Calculated properties

Compound, Space group, Theory, Compression modulus [GPa]
Sr2SeF2, "I4/mmm, #139", LDA, 62
RbMg4Bi3, "P4/mmm, #123", PET-OMat-S (machine-learned potential), 19
ScInSe2, "R3m, #160", SevenNet-l3i5 (machine-learned potential), 32
Mg2Zn2TeS3, "Cm, #8", GGA-PBEsol, 58
KPd2H, "Fd-3m, #227", GGA-PBEsol, 71
MnFe3, "Pm-3m, #221", MEAM (force field), 164
ScHf2B6, "P6/mmm, #191", PET-OMAD-S (machine-learned potential), 212
SnGe4Si, "Imm2, #44", GFN1-xTB (tight binding), 70